Calculated properties

With r2SCAN+U, we obtain for FeOsO4 (iron osmium oxide) (I4_1md) a formation energy per atom of -1.43 eV/atom.
Calculations on Nb8InSb (niobium indium antimonide) (R-3m) with DFT-r2SCAN yield a formation energy per atom of -0.05 eV/atom.